DFT results

HSE06 ΔSCF on r2SCAN geometries predicts that a nearest-neighbor O_i–O_i pair in beta-Si3N4 (charge 0, on the N site with 3 Si at 1.73 to 1.74 Å, atom: O with 2 Si at 1.58 to 1.83 Å, part of the defect) (remark: such values missed their lab check) has an O 1s XPS chemical shift vs. O on the N site (q = +1) of -3.32 eV.
DFT-LDA gives wurtzite AlN co-doped with Ca (8.33% of cation sites) and Si (8.33% of cation sites) ((0001) thin film, +1% epitaxial strain, one Al40Ca4Si4N48 SQS supercell, lowest unconstrained path found for ferroelectric switching of 48 f.u.) (remark: not checked against measurements) an activation barrier for ferroelectric switching of 76.3 meV per formula unit.